Simulation summary

When ZnSc2S4 in Pnma, No. 62 is calculated with r2SCAN, the B_0 is 78 GPa.
We ran r2SCAN on Ca2AgAtO6 in R3, No. 146 and found that its formation enthalpy is -1.5 eV per atom.
We ran r2SCAN on half-Heusler TiIrSn and found that its Ti 3d contribution to N(E_F) in states per eV per Ti atom is 1.11, its Ir 5d contribution to N(E_F) in states per eV per Ir atom is 0.49, its Sn 5s contribution to N(E_F) in states per eV per Sn atom is 0.023 and its Sn 5p contribution to N(E_F) in states per eV per Sn atom is 0.79.
When La6RuAg5 in Cmmm, No. 65 is calculated with r2SCAN, the volume-specific absorption cross-section σ_abs/V of a small sphere in H₂O (400–700 nm) is 20 μm²/μm³ and the volume-specific absorption cross-section σ_abs/V of a small sphere in H₂O (700–1350 nm) is 7.7 μm²/μm³.